{"compound": "dissociation of Al(acac)(CH3)* into Al(CH3)* and acac* (acac = acetylacetonate) at Ru(10-11)", "system": "acac: acetylacetonate", "method": "r2SCAN+rVV10//rev-vdW-DF2", "remark": "the same calculation in rev-vdW-DF2 missed its lab check; the barrier may be too low, as DFT didn't follow the whole path", "forward activation barrier from the adsorbed reactant [eV]": 1.17}
{"compound": "atomic C adsorbed on Co/Si-terminated CoSi(100) precovered with 3.4 CO per nm²", "system": "1.17 nm² cell", "method": "RPBE//rev-vdW-DF2", "remark": "the same calculation in rev-vdW-DF2 missed its lab check on clean surfaces; the surface itself rearranges", "formation energy relative to CH4(g) and H2(g) [eV]": 3.07, "shift in adsorption energy vs. the clean surface (positive if weaker) [eV]": -0.02}
{"compound": "reaction of the HF2⁻ anion with InF2(H2O)–NHIn(OH)2(H2O) (model compound for InN) that cleaves the In–N linkage in water", "system": "3 further explicit waters, etchant at 1 mol/L, a path on which the metal first binds the new group", "method": "PBE0-D3(BJ)/SMD//B3LYP-D4", "remark": "this method missed its lab check; the metal has fewer neighbors than in many solids, so may react far more easily than its film; the metal may hold too few waters; ωB97M-V's barriers on metals are below measured ones; forms with a further bridge, which can be much lower, were left out", "overall free-energy barrier ΔG‡ (25 °C, largest climb from the reactants or any earlier minimum, even an off-pathway one) [kJ mol⁻¹]": 66.9, "lg(k/s⁻¹) per bond from Eyring theory at 25 °C and c(etchant) = 1 mol/L": 1.1}
{"compound": "In2O3 (Ia-3) with Se on 6.25% of the In sites (1.9×10²¹ cm⁻³)", "system": "periodic array of neutral dopants, site beside 6 O, at the undoped r2SCAN lattice, site symmetry 1, no spin-orbit coupling", "method": "DFT (r2SCAN)", "remark": "the same calculation in HSE06 missed its lab check; another form is close in energy, and other methods may prefer it", "calculated ΔEg (undoped host, same electron density, jellium background) [eV]": -0.041, "optical gap widening in a charged cell of the undoped host with as many extra electrons and a uniform positive background [eV]": 1.685, "electron effective mass from the plasma frequency (undoped host in jellium, same n) [m₀]": 0.462, "unscreened free-carrier plasma energy of the undoped crystal with as many electrons and a uniform neutralising background [eV]": 2.39}
{"compound": "protolytic elimination of HCl from GeCl(OH)3 + H2O to form Ge(OH)4 in the gas phase", "method": "ωB97M-V//ωB97X-D3(BJ)", "enthalpy of reaction at 298 K [kJ mol⁻¹]": 24.1, "ΔrG(100 °C, 1 bar) [kJ mol⁻¹]": 31.6, "ΔrG(200 °C, 1 bar) [kJ mol⁻¹]": 33.4, "ΔrG(300 °C, 1 bar) [kJ mol⁻¹]": 35.0, "ΔrG(400 °C, 1 bar) [kJ mol⁻¹]": 36.6}
{"compound": "gaseous NiCl(OH)", "system": "name: chloro(hydroxo)nickel", "method": "G0W0@ωB97X-D3(BJ)//ωB97X-D3(BJ)", "remark": "not checked against measurements", "negative of the energy of occupied level 1 relative to vacuum, counted from the highest, degenerate levels grouped [eV]": 11.4, "negative of the energy of occupied level 2 relative to vacuum, counted from the highest, degenerate levels grouped [eV]": 11.4, "negative of the energy of occupied level 3 relative to vacuum, counted from the highest, degenerate levels grouped [eV]": 11.6, "negative of the energy of occupied level 4 relative to vacuum, counted from the highest, degenerate levels grouped [eV]": 11.7, "negative of the energy of occupied level 5 relative to vacuum, counted from the highest, degenerate levels grouped [eV]": 11.9, "negative of the energy of occupied level 6 relative to vacuum, counted from the highest, degenerate levels grouped [eV]": 12.2}
{"compound": "pristine (001) facet of m-HfO2", "system": "surface O atom (bonded to 2 Hf, and to Mo of the adsorbate; 0.5 Å above the adsorbate-free surface's top heavy atom) beside reacted MoF6 (split into F4Mo (on Hf and O) and 2 × F (on Hf)), coverage 0.95 per nm²", "method": "r2SCAN ΔSCF on r2SCAN+rVV10 geometries", "remark": "its lab check passed, but had no case like this; the surface is metastable, as it has a lower form; other products may be lower; less sure, as electrons probably drifted into a level that the hole pulls down", "EB(O 1s) (adsorbate-free surface E_vac = 0, calibrated to one experimental line) [eV]": 537.91, "binding energy offset of the oxygen 1s photoemission peak from the substrate's own peak [eV]": 1.86, "ΔBE_final(O 1s) vs. substrate peak [eV]": -0.10}
{"compound": "2H-MoS2 (P63/mmc) with Os on 4.17% of the Mo sites (7.7×10²⁰ cm⁻³)", "system": "bulk layered crystal, periodic array of neutral dopants, at the undoped r2SCAN+rVV10 lattice, site symmetry mm2, no spin-orbit coupling", "method": "r2SCAN on r2SCAN+rVV10 geometries", "remark": "not checked against measurements", "ΔEV on doping (host-core aligned) [eV]": -0.074, "VBM spectral weight [%]": 86, "Os character at the top of the valence band [%]": 7.1, "doping-induced conduction band edge shift (aligned at the host cores) [eV]": -0.021, "remaining spectral weight at the bottom of the conduction band [%]": 70, "Os contribution to the conduction band minimum [%]": 1.5}
{"compound": "amorphous In-Ga-Zn oxide (In:Ga:Zn = 2:1:3)", "system": "O atom (bonded to 1 In and 2 Ga; 3.81 Å from the defect) at interstitial H (charge -1; as H on metal; nearest metals Zn at 1.7 Å, Ga at 1.8 Å, In at 2.6 Å, Ga at 3.0 Å and Zn at 3.0 Å)", "method": "DFT (r2SCAN)", "remark": "such values missed their lab check; a learned potential made the glass; usually not the lowest form at this charge", "electric quadrupole coupling constant C_Q of the O-17 nucleus [MHz]": 4.59, "quadrupole asymmetry parameter η": 0.20}
{"compound": "GaAs (F-43m) at a substitutional Ca doping level of 6.9×10²⁰ cm⁻³ (Ga-site dopant fraction x = 3.12%)", "system": "periodic array of neutral dopants, at the undoped r2SCAN lattice, no spin-orbit coupling", "method": "LAK on r2SCAN geometries", "remark": "not checked against measurements", "hole Fermi energy Ev − EF of the undoped host at equal hole density in the rigid-band approximation [eV]": 0.222, "Fermi-level density of states N(EF) for the same number of holes in rigid host bands [per eV per cm³]": 4.9e+21}
{"compound": "N on O's site in amorphous In-Ga-Zn oxide (In:Ga:Zn = 2:3:1)", "system": "at an O site originally bonded to Ga at 1.98 Å, In at 2.14 Å, In at 2.20 Å, In at 2.28 Å", "method": "DFT (r2SCAN)", "remark": "a learned potential made the glass; not checked against measurements, and a related check on crystals missed; a single hole may be bound too weakly; one site in one model", "effective electron correlation energy (U) [eV]": -1.31}
{"compound": "MgO", "space_group": "Fm-3m", "system": "Zr on Mg's site, charge 0, spin 1, about D4h symmetry, nucleus: Mg with 6 O at 2.10 to 2.13 Å, 3.0 Å from the atom with the most spin, mean of 8 alike", "method": "r2SCAN on HSE06 geometries", "remark": "the isotropic part lacks core polarization", "A_iso(²⁵Mg) [MHz]": 0.55, "²⁵Mg axial hyperfine parameter b (A∥ = a + 2b) [MHz]": -0.19}